Relaxed structures from a DFT study of the ligand transfer F* + TiCl4 → Cl* + TiFCl3, which hands Cl to the added Zr atom (originally bonded to 6 F; already with 1 Cl in place of as many F) on β-ZrF4(100) with one added ZrF4 unit

They can include metastable forms and reference structures, such as a clean host or a free molecule. Learned potentials proposed many of the starting structures, and made any amorphous part.

A slab (Cl5F131TiZr33), relaxed in r2SCAN+rVV10 with the first 54 atoms held:
170
Lattice="12.5928 0 0 3.1541 12.1914 0 0 0 32.5" pbc="T T F"
F 8.293 0.229 6.013
F 3.203 1.425 6
F 3.574 6.325 6.014
F 11.076 7.521 6
F 10.513 4.226 6.604
F 6.764 6.041 6.618
F 5.794 10.322 6.604
F 14.638 12.137 6.618
F 1.495 4.386 6.896
F 9.369 10.482 6.896
F 5.878 0.895 7.079
F 13.751 6.991 7.079
F 4.005 3.724 7.285
F 11.879 9.819 7.285
Zr 4.113 1.719 7.613
Zr 2.83 5.574 7.57
Zr 11.987 7.815 7.613
Zr 10.704 11.67 7.57
F 10.845 2.102 8.087
F 6.126 8.197 8.088
F 8.74 5.354 8.188
F 4.021 11.45 8.188
F 11.486 5.972 8.32
F 6.767 12.068 8.32
F 4.787 5.819 8.4
F 12.66 11.915 8.4
Zr 11.532 0.152 8.48
Zr 10.416 4.125 8.471
Zr 6.812 6.248 8.48
Zr 5.697 10.221 8.471
F 7.436 0.999 9.049
F 2.662 2.151 9
F 2.717 7.094 9.049
F 10.536 8.247 9.001
F 0.376 1.393 9.327
F 5.309 2.244 9.284
F 8.855 3.015 9.265
F 12.305 3.808 9.312
F 6.688 4.335 9.289
F 8.249 7.488 9.327
F 13.182 8.34 9.285
F 4.135 9.111 9.265
F 7.586 9.904 9.312
F 14.561 10.431 9.289
F 2.225 4.56 9.396
F 10.1 10.656 9.396
F 10.72 0.757 10.428
Zr 7.088 2.545 10.386
Zr 1.327 2.974 10.4
F 10.132 5.055 10.414
F 6.001 6.853 10.428
Zr 2.369 8.641 10.386
Zr 9.201 9.069 10.4
F 5.413 11.15 10.414
F 14.053 7.066 11.443
F 11.039 9.456 11.393
F 6.221 0.967 11.454
F 1.834 1.191 11.455
F 8.648 1.631 11.481
F 3.086 3.35 11.501
F 5.623 3.506 11.547
F 8.038 4.032 11.461
F 13.395 4.652 11.532
F 9.714 7.306 11.457
F 3.916 7.732 11.506
F 3.319 10.137 11.478
F 12.288 2.457 11.567
F 7.545 8.561 11.55
F 13.515 9.571 11.572
F 8.695 10.725 11.561
Zr 9.379 5.381 12.333
F 7.489 6.178 12.305
F 12.226 0.093 12.356
Zr 10.609 1.463 12.369
F 10.305 3.485 12.38
Zr 5.882 7.56 12.366
F 5.574 9.592 12.414
Zr 4.668 11.486 12.354
F 6.676 11.803 12.75
F 5.092 5.704 12.805
F 11.389 5.689 12.778
F 12.999 11.773 12.785
F 10.602 11.344 13.048
F 4.625 1.795 13.12
Zr 12.145 9.912 13.12
Zr 4.306 3.812 13.177
F 2.686 5.172 13.161
Zr 13.4 5.982 13.162
F 12.45 7.892 13.23
Zr 8.687 12.102 13.174
F 10.356 9.017 13.744
F 2.216 7.406 13.892
F 1.507 0.628 13.99
F 9.27 1.788 13.958
F 2.681 2.795 14.048
F 13.093 3.995 13.991
F 8.629 4.311 13.999
F 9.336 6.699 13.954
F 4.617 7.947 14.044
F 7.127 7.914 14.026
F 6.882 1.217 14.1
F 11.795 1.833 14.091
F 6.237 3.615 14.067
F 14.036 9.767 14.108
F 8.333 10.248 14.073
F 3.894 10.419 14.088
F 4.791 0.293 15.121
Zr 0.981 2.307 15.144
F 4.171 4.546 15.106
F 12.846 6.195 15.107
Zr 8.877 8.407 15.066
Zr 3.049 8.815 15.134
F 11.92 10.689 15.122
Zr 7.85 2.747 15.161
F 10.831 7.68 15.683
F 9.634 3.13 16.101
F 0.197 0.666 16.25
F 8.329 0.883 16.233
F 1.913 3.85 16.232
F 3.52 7.004 16.166
F 13.927 8.211 16.169
F 7.314 9.205 16.172
F 9.761 9.908 16.238
F 2.607 1.431 16.29
F 6.143 2.312 16.331
F 12.173 3.094 16.443
F 7.507 4.387 16.422
F 8.367 6.939 16.421
F 4.682 9.214 16.442
F 15.039 10.361 16.515
Zr 3.348 5.137 17.046
Zr 12.303 7.188 17.031
Zr 11.196 11.156 17.027
Zr 4.541 1.209 17.052
F 11.355 5.4 17.086
F 5.416 5.49 17.146
F 6.279 0.001 17.3
F 14.06 5.99 17.323
F 12.165 9.34 17.315
F 6.857 11.497 17.292
F 4.057 3.192 17.421
F 13.092 11.71 17.723
Zr 10.697 3.508 17.948
Zr 6.137 9.687 17.892
Zr 15.177 11.848 17.932
Zr 7.32 5.82 17.978
F 6.219 7.622 17.967
F 10.446 7.736 18.07
F 4.492 11.166 18.055
F 9.188 4.952 18.245
F 11.698 1.589 18.359
F 9.286 2.394 18.614
F 8.099 9.511 18.603
F 10.47 10.503 18.793
F 4.515 1.124 18.929
F 3.452 5.33 18.908
F 12.616 7.03 18.988
F 8.262 7.11 19.345
F 11.706 4.057 19.441
F 6.69 4.766 19.391
F 5.651 9.541 19.699
Zr 9.692 8.646 19.786
F 15.061 11.495 19.762
Cl 14.771 8.523 20.1
F 11.671 9.015 20.254
Ti 12.935 7.592 20.98
Cl 10.533 6.68 21.116
Cl 13.676 5.604 21.476
Cl 8.762 9.745 21.62
Cl 12.892 8.537 22.941

A slab (Cl5F131TiZr33), relaxed in r2SCAN+rVV10 with the first 54 atoms held:
170
Lattice="12.5928 0 0 3.1541 12.1914 0 0 0 32.5" pbc="T T F"
F 8.293 0.229 6.013
F 3.203 1.425 6
F 3.574 6.325 6.014
F 11.076 7.521 6
F 10.513 4.226 6.604
F 6.764 6.041 6.618
F 5.794 10.322 6.604
F 14.638 12.137 6.618
F 1.495 4.386 6.896
F 9.369 10.482 6.896
F 5.878 0.895 7.079
F 13.751 6.991 7.079
F 4.005 3.724 7.285
F 11.879 9.819 7.285
Zr 4.113 1.719 7.613
Zr 2.83 5.574 7.57
Zr 11.987 7.815 7.613
Zr 10.704 11.67 7.57
F 10.845 2.102 8.087
F 6.126 8.197 8.088
F 8.74 5.354 8.188
F 4.021 11.45 8.188
F 11.486 5.972 8.32
F 6.767 12.068 8.32
F 4.787 5.819 8.4
F 12.66 11.915 8.4
Zr 11.532 0.152 8.48
Zr 10.416 4.125 8.471
Zr 6.812 6.248 8.48
Zr 5.697 10.221 8.471
F 7.436 0.999 9.049
F 2.662 2.151 9
F 2.717 7.094 9.049
F 10.536 8.247 9.001
F 0.376 1.393 9.327
F 5.309 2.244 9.284
F 8.855 3.015 9.265
F 12.305 3.808 9.312
F 6.688 4.335 9.289
F 8.249 7.488 9.327
F 13.182 8.34 9.285
F 4.135 9.111 9.265
F 7.586 9.904 9.312
F 14.561 10.431 9.289
F 2.225 4.56 9.396
F 10.1 10.656 9.396
F 10.72 0.757 10.428
Zr 7.088 2.545 10.386
Zr 1.327 2.974 10.4
F 10.132 5.055 10.414
F 6.001 6.853 10.428
Zr 2.369 8.641 10.386
Zr 9.201 9.069 10.4
F 5.413 11.15 10.414
F 14.074 7.039 11.426
F 9.707 7.288 11.443
F 10.992 9.411 11.449
F 6.194 0.983 11.462
F 1.835 1.194 11.457
F 8.64 1.628 11.484
F 3.088 3.357 11.508
F 8.034 4.03 11.472
F 3.922 7.744 11.505
F 3.314 10.151 11.464
F 8.655 10.75 11.515
F 12.285 2.46 11.564
F 5.612 3.491 11.55
F 13.407 4.637 11.568
F 7.559 8.554 11.559
F 13.508 9.574 11.557
Zr 9.383 5.387 12.338
F 7.489 6.17 12.32
Zr 4.667 11.485 12.348
F 12.224 0.105 12.365
Zr 10.605 1.469 12.366
F 10.295 3.484 12.371
Zr 5.894 7.557 12.363
F 5.583 9.592 12.401
F 12.994 11.784 12.744
F 5.082 5.696 12.793
F 11.391 5.672 12.79
F 6.67 11.808 12.773
F 10.581 11.308 12.968
F 12.456 7.879 13.142
Zr 12.162 9.925 13.133
F 4.632 1.793 13.211
Zr 4.309 3.809 13.188
F 2.681 5.171 13.219
Zr 13.399 6 13.171
Zr 8.693 12.081 13.165
F 9.373 6.765 13.929
F 2.218 7.428 13.852
F 1.488 0.618 13.998
F 9.285 1.802 13.974
F 2.627 2.8 14.012
F 6.284 3.63 14.029
F 8.667 4.352 14.036
F 4.639 7.928 14.023
F 7.118 7.898 14.038
F 10.531 9.014 14.001
F 8.376 10.155 13.978
F 3.874 10.399 14.036
F 6.91 1.188 14.08
F 11.802 1.868 14.091
F 13.06 4.055 14.078
F 13.988 9.749 14.131
F 11.902 10.96 15.027
F 4.839 0.162 15.138
Zr 0.975 2.307 15.139
F 4.209 4.474 15.133
F 12.783 6.319 15.131
Zr 8.851 8.397 15.114
Zr 3.101 8.787 15.121
Zr 7.843 2.76 15.159
F 10.618 7.567 16.014
F 9.64 3.163 16.136
F 3.551 6.914 16.072
F 12.741 0.638 16.233
F 6.063 2.264 16.234
F 1.91 3.864 16.229
F 14.041 8.199 16.173
F 7.299 9.188 16.209
F 9.696 10.003 16.2
F 8.254 1 16.284
F 2.582 1.407 16.251
F 8.227 6.86 16.36
F 4.718 9.265 16.378
F 15.059 10.413 16.371
F 12.195 3.028 16.544
F 7.447 4.316 16.493
F 12.106 9.385 16.93
Zr 11.168 11.216 16.944
Zr 4.509 1.153 17.04
Zr 3.358 5.105 17.085
Zr 12.4 7.255 17.084
F 11.549 5.415 17.333
F 5.395 5.498 17.283
F 6.77 11.445 17.27
F 6.26 0.009 17.415
F 4.057 3.14 17.371
F 14.069 5.993 17.413
F 13.086 11.796 17.526
Zr 15.147 11.765 17.86
Zr 10.735 3.476 17.999
Zr 7.359 5.794 18.018
Zr 6.113 9.649 17.987
F 6.3 7.615 18.082
F 9.235 4.901 18.213
F 4.425 11.177 18.188
F 11.774 1.425 18.521
F 10.937 7.685 18.528
F 8.174 9.467 18.546
F 9.363 2.311 18.638
F 13.389 8.058 18.688
F 10.696 10.423 18.734
F 4.395 1.093 18.912
F 3.34 5.027 18.958
Cl 3.638 8.207 18.961
F 8.436 7.097 19.217
F 14.546 10.578 19.305
F 6.779 4.788 19.488
F 11.662 3.927 19.576
F 6.021 9.943 19.836
Zr 9.702 8.749 19.883
Ti 14.361 8.599 20.38
Cl 12.26 9.421 20.98
Cl 14.198 6.602 21.192
F 9.956 7.465 21.227
Cl 8.931 10.388 21.366
Cl 2.884 9.603 21.962

A slab (Cl5F131TiZr33), relaxed in r2SCAN+rVV10 with the first 54 atoms held:
170
Lattice="12.5928 0 0 3.1541 12.1914 0 0 0 32.5" pbc="T T F"
F 8.293 0.229 6.013
F 3.203 1.425 6
F 3.574 6.325 6.014
F 11.076 7.521 6
F 10.513 4.226 6.604
F 6.764 6.041 6.618
F 5.794 10.322 6.604
F 14.638 12.137 6.618
F 1.495 4.386 6.896
F 9.369 10.482 6.896
F 5.878 0.895 7.079
F 13.751 6.991 7.079
F 4.005 3.724 7.285
F 11.879 9.819 7.285
Zr 4.113 1.719 7.613
Zr 2.83 5.574 7.57
Zr 11.987 7.815 7.613
Zr 10.704 11.67 7.57
F 10.845 2.102 8.087
F 6.126 8.197 8.088
F 8.74 5.354 8.188
F 4.021 11.45 8.188
F 11.486 5.972 8.32
F 6.767 12.068 8.32
F 4.787 5.819 8.4
F 12.66 11.915 8.4
Zr 11.532 0.152 8.48
Zr 10.416 4.125 8.471
Zr 6.812 6.248 8.48
Zr 5.697 10.221 8.471
F 7.436 0.999 9.049
F 2.662 2.151 9
F 2.717 7.094 9.049
F 10.536 8.247 9.001
F 0.376 1.393 9.327
F 5.309 2.244 9.284
F 8.855 3.015 9.265
F 12.305 3.808 9.312
F 6.688 4.335 9.289
F 8.249 7.488 9.327
F 13.182 8.34 9.285
F 4.135 9.111 9.265
F 7.586 9.904 9.312
F 14.561 10.431 9.289
F 2.225 4.56 9.396
F 10.1 10.656 9.396
F 10.72 0.757 10.428
Zr 7.088 2.545 10.386
Zr 1.327 2.974 10.4
F 10.132 5.055 10.414
F 6.001 6.853 10.428
Zr 2.369 8.641 10.386
Zr 9.201 9.069 10.4
F 5.413 11.15 10.414
F 14.073 7.04 11.427
F 9.708 7.288 11.443
F 10.993 9.412 11.448
F 6.194 0.983 11.461
F 1.835 1.194 11.457
F 8.64 1.628 11.484
F 3.088 3.356 11.509
F 8.034 4.03 11.471
F 3.922 7.744 11.505
F 3.314 10.15 11.465
F 8.655 10.75 11.515
F 12.285 2.46 11.565
F 5.612 3.491 11.551
F 13.406 4.637 11.567
F 7.559 8.554 11.559
F 13.508 9.574 11.557
Zr 9.383 5.387 12.337
F 7.489 6.17 12.319
Zr 4.667 11.485 12.348
F 12.224 0.104 12.365
Zr 10.605 1.469 12.366
F 10.296 3.484 12.371
Zr 5.893 7.557 12.363
F 5.582 9.591 12.4
F 12.994 11.784 12.744
F 5.081 5.696 12.793
F 11.391 5.673 12.79
F 6.67 11.808 12.772
F 10.581 11.31 12.969
F 12.456 7.88 13.147
Zr 12.162 9.925 13.132
F 4.631 1.794 13.209
Zr 4.308 3.809 13.188
F 2.681 5.17 13.218
Zr 13.399 5.999 13.171
Zr 8.693 12.081 13.165
F 9.372 6.763 13.93
F 2.219 7.427 13.853
F 1.488 0.619 13.997
F 9.285 1.802 13.974
F 2.628 2.8 14.014
F 6.282 3.631 14.03
F 8.666 4.351 14.035
F 4.639 7.928 14.024
F 7.118 7.897 14.038
F 10.526 9.015 13.994
F 8.373 10.156 13.979
F 3.876 10.4 14.038
F 6.91 1.191 14.078
F 11.802 1.867 14.092
F 13.06 4.052 14.076
F 13.991 9.75 14.13
F 11.903 10.955 15.027
F 4.84 0.165 15.137
Zr 0.974 2.306 15.139
F 4.207 4.477 15.133
F 12.786 6.313 15.131
Zr 8.851 8.398 15.112
Zr 3.1 8.787 15.122
Zr 7.843 2.76 15.158
F 10.624 7.57 16.006
F 9.638 3.163 16.136
F 3.55 6.916 16.076
F 12.741 0.637 16.234
F 6.066 2.266 16.236
F 1.908 3.862 16.231
F 14.038 8.199 16.17
F 7.298 9.19 16.206
F 9.697 10.002 16.199
F 8.255 0.998 16.281
F 2.582 1.406 16.251
F 8.233 6.865 16.366
F 4.717 9.264 16.382
F 15.058 10.411 16.374
F 12.193 3.027 16.544
F 7.447 4.322 16.489
F 12.106 9.386 16.935
Zr 11.168 11.215 16.945
Zr 4.51 1.154 17.039
Zr 3.356 5.105 17.085
Zr 12.399 7.254 17.083
F 11.547 5.415 17.331
F 5.392 5.495 17.286
F 6.772 11.446 17.268
F 6.26 0.01 17.414
F 4.056 3.139 17.37
F 14.068 5.992 17.412
F 13.087 11.796 17.527
Zr 15.147 11.764 17.862
Zr 10.734 3.477 17.998
Zr 7.358 5.795 18.018
Zr 6.116 9.65 17.985
F 6.296 7.616 18.078
F 9.235 4.902 18.212
F 4.426 11.176 18.189
F 11.774 1.425 18.521
F 10.931 7.684 18.522
F 8.174 9.465 18.543
F 9.362 2.311 18.637
F 13.385 8.053 18.689
F 10.691 10.424 18.734
F 4.394 1.094 18.912
F 3.336 5.025 18.958
Cl 3.634 8.204 18.972
F 8.431 7.096 19.221
F 14.547 10.578 19.309
F 6.782 4.786 19.488
F 11.662 3.928 19.575
F 6.021 9.94 19.835
Zr 9.702 8.746 19.884
Ti 14.356 8.596 20.382
Cl 12.252 9.421 20.974
Cl 14.189 6.6 21.196
F 9.96 7.459 21.223
Cl 8.923 10.378 21.37
Cl 2.866 9.601 21.974

A slab (Cl2F130Zr33), relaxed in r2SCAN+rVV10 with the first 54 atoms held:
165
Lattice="12.5928 0 0 3.1541 12.1914 0 0 0 32.5" pbc="T T F"
F 8.293 0.229 6.013
F 3.203 1.425 6
F 3.574 6.325 6.014
F 11.076 7.521 6
F 10.513 4.226 6.604
F 6.764 6.041 6.618
F 5.794 10.322 6.604
F 14.638 12.137 6.618
F 1.495 4.386 6.896
F 9.369 10.482 6.896
F 5.878 0.895 7.079
F 13.751 6.991 7.079
F 4.005 3.724 7.285
F 11.879 9.819 7.285
Zr 4.113 1.719 7.613
Zr 2.83 5.574 7.57
Zr 11.987 7.815 7.613
Zr 10.704 11.67 7.57
F 10.845 2.102 8.087
F 6.126 8.197 8.088
F 8.74 5.354 8.188
F 4.021 11.45 8.188
F 11.486 5.972 8.32
F 6.767 12.068 8.32
F 4.787 5.819 8.4
F 12.66 11.915 8.4
Zr 11.532 0.152 8.48
Zr 10.416 4.125 8.471
Zr 6.812 6.248 8.48
Zr 5.697 10.221 8.471
F 7.436 0.999 9.049
F 2.662 2.151 9
F 2.717 7.094 9.049
F 10.536 8.247 9.001
F 0.376 1.393 9.327
F 5.309 2.244 9.284
F 8.855 3.015 9.265
F 12.305 3.808 9.312
F 6.688 4.335 9.289
F 8.249 7.488 9.327
F 13.182 8.34 9.285
F 4.135 9.111 9.265
F 7.586 9.904 9.312
F 14.561 10.431 9.289
F 2.225 4.56 9.396
F 10.1 10.656 9.396
F 10.72 0.757 10.428
Zr 7.088 2.545 10.386
Zr 1.327 2.974 10.4
F 10.132 5.055 10.414
F 6.001 6.853 10.428
Zr 2.369 8.641 10.386
Zr 9.201 9.069 10.4
F 5.413 11.15 10.414
F 14.055 7.054 11.426
F 11.028 9.436 11.402
F 6.185 0.983 11.456
F 1.844 1.196 11.456
F 8.639 1.621 11.486
F 3.1 3.365 11.491
F 8.04 4.022 11.467
F 9.712 7.303 11.457
F 3.922 7.736 11.508
F 3.324 10.138 11.475
F 8.676 10.733 11.54
F 12.29 2.455 11.566
F 5.621 3.497 11.556
F 13.411 4.635 11.558
F 7.548 8.557 11.55
F 13.52 9.577 11.575
F 12.232 0.097 12.347
Zr 9.381 5.384 12.332
F 7.49 6.166 12.291
Zr 10.61 1.466 12.366
F 10.303 3.482 12.367
Zr 5.89 7.558 12.367
F 5.585 9.597 12.421
Zr 4.673 11.488 12.351
F 5.089 5.703 12.821
F 11.388 5.683 12.775
F 6.681 11.816 12.769
F 13.008 11.78 12.78
F 10.6 11.348 12.968
Zr 12.144 9.925 13.117
F 4.628 1.796 13.21
Zr 4.302 3.809 13.177
F 2.685 5.186 13.214
Zr 13.393 5.994 13.172
F 12.438 7.893 13.189
Zr 8.699 12.095 13.174
F 2.215 7.458 13.824
F 10.41 9.036 13.822
F 9.35 6.718 13.948
F 1.498 0.609 13.994
F 9.294 1.799 13.974
F 2.608 2.803 13.964
F 13.049 4.03 14.041
F 8.66 4.326 14.012
F 7.141 7.875 14.018
F 4.637 7.953 14.045
F 8.348 10.212 14.026
F 6.918 1.228 14.062
F 11.802 1.836 14.088
F 6.267 3.632 14.055
F 3.87 10.406 14.069
F 13.971 9.765 14.153
Zr 0.978 2.311 15.132
F 4.18 4.43 15.131
F 12.874 6.262 15.111
Zr 8.884 8.403 15.083
Zr 3.045 8.797 15.107
F 11.847 10.85 15.071
F 4.924 0.221 15.168
Zr 7.854 2.756 15.153
F 10.753 7.658 15.79
F 9.628 3.143 16.132
F 3.518 6.905 16.059
F 7.237 9.191 16.096
F 2.684 1.432 16.203
F 1.921 3.806 16.241
F 14.034 8.203 16.229
F 0.237 0.691 16.257
F 8.276 0.924 16.253
F 6.132 2.302 16.322
F 9.7 9.966 16.254
F 7.502 4.39 16.43
F 15.035 10.433 16.415
F 12.166 3.073 16.491
F 8.351 6.964 16.468
F 4.606 9.151 16.488
Zr 11.182 11.182 17.008
Zr 4.552 1.196 17.068
Zr 3.352 5.111 17.052
F 5.43 5.487 17.133
Zr 12.367 7.235 17.124
F 12.148 9.409 17.082
F 6.854 11.484 17.227
F 11.456 5.413 17.27
F 14.07 5.921 17.358
F 6.302 0.002 17.493
F 4.064 3.176 17.477
F 13.074 11.758 17.671
Zr 6.114 9.692 17.841
Zr 15.165 11.814 17.896
Zr 10.711 3.5 17.986
Zr 7.313 5.812 17.979
F 6.234 7.617 17.995
F 4.504 11.196 18.02
F 9.186 4.948 18.249
F 10.561 7.74 18.215
F 11.724 1.521 18.449
F 8.087 9.51 18.441
F 9.302 2.371 18.626
F 13.038 7.679 18.832
F 4.387 1.081 18.937
F 3.511 5.383 18.903
F 10.658 10.347 18.872
F 6.691 4.792 19.419
F 8.288 7.115 19.403
F 11.63 3.985 19.558
F 14.94 10.982 19.561
F 5.678 9.571 19.665
Zr 9.577 8.709 19.773
Cl 10.93 7.583 21.294
Cl 8.569 10.109 21.361

A slab (Cl5F131TiZr33), relaxed in r2SCAN+rVV10 with the first 54 atoms held:
170
Lattice="12.5928 0 0 3.1541 12.1914 0 0 0 32.5" pbc="T T F"
F 8.293 0.229 6.013
F 3.203 1.425 6
F 3.574 6.325 6.014
F 11.076 7.521 6
F 10.513 4.226 6.604
F 6.764 6.041 6.618
F 5.794 10.322 6.604
F 14.638 12.137 6.618
F 1.495 4.386 6.896
F 9.369 10.482 6.896
F 5.878 0.895 7.079
F 13.751 6.991 7.079
F 4.005 3.724 7.285
F 11.879 9.819 7.285
Zr 4.113 1.719 7.613
Zr 2.83 5.574 7.57
Zr 11.987 7.815 7.613
Zr 10.704 11.67 7.57
F 10.845 2.102 8.087
F 6.126 8.197 8.088
F 8.74 5.354 8.188
F 4.021 11.45 8.188
F 11.486 5.972 8.32
F 6.767 12.068 8.32
F 4.787 5.819 8.4
F 12.66 11.915 8.4
Zr 11.532 0.152 8.48
Zr 10.416 4.125 8.471
Zr 6.812 6.248 8.48
Zr 5.697 10.221 8.471
F 7.436 0.999 9.049
F 2.662 2.151 9
F 2.717 7.094 9.049
F 10.536 8.247 9.001
F 0.376 1.393 9.327
F 5.309 2.244 9.284
F 8.855 3.015 9.265
F 12.305 3.808 9.312
F 6.688 4.335 9.289
F 8.249 7.488 9.327
F 13.182 8.34 9.285
F 4.135 9.111 9.265
F 7.586 9.904 9.312
F 14.561 10.431 9.289
F 2.225 4.56 9.396
F 10.1 10.656 9.396
F 10.72 0.757 10.428
Zr 7.088 2.545 10.386
Zr 1.327 2.974 10.4
F 10.132 5.055 10.414
F 6.001 6.853 10.428
Zr 2.369 8.641 10.386
Zr 9.201 9.069 10.4
F 5.413 11.15 10.414
F 14.059 7.057 11.446
F 11.013 9.451 11.427
F 6.198 0.971 11.461
F 1.839 1.193 11.456
F 8.642 1.63 11.478
F 3.093 3.355 11.493
F 8.035 4.037 11.453
F 9.724 7.303 11.457
F 3.914 7.728 11.497
F 3.314 10.138 11.478
F 8.691 10.739 11.546
F 12.291 2.458 11.565
F 5.619 3.482 11.56
F 13.401 4.644 11.557
F 7.563 8.555 11.565
F 13.503 9.573 11.555
Zr 9.38 5.386 12.326
F 7.493 6.181 12.302
F 12.223 0.094 12.362
Zr 10.615 1.467 12.368
F 10.303 3.486 12.365
Zr 5.878 7.557 12.366
F 5.584 9.587 12.386
Zr 4.671 11.487 12.357
F 5.094 5.692 12.804
F 11.385 5.684 12.799
F 6.677 11.798 12.78
F 12.988 11.778 12.767
Zr 12.162 9.915 13.122
F 10.593 11.321 13.074
F 4.608 1.786 13.198
Zr 4.294 3.805 13.179
F 2.694 5.192 13.174
Zr 13.4 5.985 13.175
F 12.447 7.883 13.198
Zr 8.693 12.096 13.175
F 9.286 1.793 13.945
F 2.177 7.414 13.917
F 10.438 8.999 13.862
F 1.497 0.622 13.996
F 6.908 1.252 14.033
F 2.616 2.82 14.005
F 8.621 4.327 13.977
F 9.338 6.719 13.957
F 4.601 7.94 14.013
F 7.109 7.888 14.046
F 8.342 10.188 14.011
F 11.813 1.858 14.09
F 6.241 3.635 14.063
F 13.079 4.064 14.067
F 14.025 9.757 14.088
F 3.924 10.403 14.056
Zr 7.848 2.752 15.132
F 4.169 4.477 15.123
Zr 8.865 8.414 15.062
Zr 3.056 8.834 15.142
F 11.943 10.721 15.125
F 4.935 0.209 15.166
Zr 0.974 2.299 15.181
F 12.81 6.272 15.158
F 10.744 7.579 15.847
F 9.656 3.19 16.004
F 3.48 6.915 16.083
F 7.286 9.24 16.141
F 8.339 0.893 16.19
F 2.724 1.428 16.225
F 9.734 9.922 16.245
F 0.28 0.71 16.315
F 6.152 2.31 16.307
F 1.929 3.82 16.283
F 13.985 8.248 16.259
F 15.137 10.463 16.34
F 7.511 4.396 16.415
F 4.687 9.041 16.435
F 12.176 3.109 16.478
F 8.325 6.999 16.459
Zr 3.366 5.117 17.048
Zr 12.361 7.188 17.047
Zr 11.221 11.168 17.01
Zr 4.588 1.205 17.087
F 5.432 5.507 17.114
F 12.073 9.274 17.247
F 6.99 11.482 17.346
F 6.366 0.043 17.423
F 11.55 5.368 17.359
F 14.072 5.978 17.381
F 4.096 3.2 17.472
Zr 6.11 9.701 17.839
F 4.605 11.096 17.786
F 13.025 11.577 17.759
Zr 10.572 3.466 17.916
F 11.077 1.452 18.005
Zr 7.31 5.819 17.96
F 6.246 7.626 18.033
Zr 15.248 11.835 18.021
F 9.23 5.103 18.155
F 10.648 7.557 18.341
F 8.917 2.648 18.482
F 8.143 9.507 18.564
F 10.488 10.405 18.819
F 3.518 5.421 18.902
F 4.549 1.163 18.965
F 13.05 7.441 19.062
F 0.432 0.603 19.356
F 6.724 4.805 19.421
F 8.301 7.118 19.387
Cl 14.872 9.947 19.451
F 11.465 3.732 19.564
Zr 9.609 8.689 19.738
F 5.754 9.638 19.685
F 11.555 8.899 20.449
Ti 12.625 7.272 20.913
Cl 13.662 5.375 21.073
Cl 10.532 6.476 21.279
Cl 8.708 9.5 21.724
Cl 13.507 8.334 22.577
